Calculated properties

Crystal  Symmetry  System  Theory  Calculated energy band gap [eV]  experimental value
CaIrCuSi₂  I4̄m2  -  hybrid DFT (HSE06)  0.00  -
Ca₄AsSe₂Cl  I4/mmm  on the lattice of Ca4AsS2Cl  hybrid DFT (HSE06)  2.08  -
PdRh₂Al₃  P3̄m1  -  TM  0.00  -
SrMg2Bi2  I4/mmm  +2% biaxial strain in the (001) plane, other dimensions held  DFT (r2SCAN)  0.33  -
WC-type RuB  -  -  HLE17  0.00  -
Al₂SiS  I4̄2d  +2% uniaxial strain along [100]  MS2  1.51  -
zinc-blende AlAs  -  +1.5% biaxial strain in the (001) plane  DFT-LDA  1.16  unstrained AlAs (cubic, F-43m): band gap = 2.16 eV (indirect)
fcc Ca  -  -  GW (G₀W₀@PBEsol)  0.00  band gap = 0 eV (fcc, a metal, no gap)
SnSi₅  I4̄m2  at 3 GPa  hybrid DFT (HSE06)  0.86  -
Ba₂AuO₂F  R3̄m  -  GW (G₀W₀@r2SCAN)  3.58  -
Ta3Ru4Cu  Pmmm  +4.5% uniaxial strain along [001], other dimensions held  DFT (PBEsol)  0.00  -
InAlN2  R3m  -1.5% biaxial strain in the (10-10) plane  LAK  1.62  Al0.5In0.5N (alloy, wurtzite, P63mc): optical gap = 2.56 eV (film, sputtered on sapphire, degenerate n-type 10^20-10^21 cm-3, Burstein-Moss shifted)
TaGeSi  C2/m  -  DFT-LDA  0.00  TaGeSi (phase not stated): band gap = 0 eV (metallic, no gap)
ScAl2Si  I4/mmm  -  HISS+SOC  0.00  -
BaSrCu₃O₅  Amm2  -  DFT (PBEsol)  0.00  -
GaAlPBi  Pmm2  on the lattice of GaAlPSb  hybrid DFT (HSE06)  0.49  -